First-principles data

Calculations on RhTi$_2$ (space group I4/mmm, #139) with r2SCAN (remark: not checked against measurements) yield a ballistic conductance per area (across the (001) plane) of 0.404 ×10¹⁵ S/m², a ballistic conductance per area (across the (100) plane) of 0.584 ×10¹⁵ S/m², a ballistic conductance per area (across the (110) plane) of 0.508 ×10¹⁵ S/m², a ballistic conductance per area (across the (101) plane) of 0.564 ×10¹⁵ S/m², a ballistic conductance per area (across the (111) plane) of 0.511 ×10¹⁵ S/m² and a ballistic conductance per area (mean over all planes) of 0.501 ×10¹⁵ S/m².

With PBE0-D3(BJ)//ωB97X-D3(BJ), we obtain for the gas-phase dissociative electron attachment e⁻ + Ga(SiCl3)Cl2 → GaCl2 + SiCl3⁻ (remark: not checked against measurements) a thermochemical threshold energy at 0 K of -0.04 eV.